DFT results

## Nb3Mo2CN4 (space group Amm2)
RPBE results
mean atomic volume: 10.8 Å³ per atom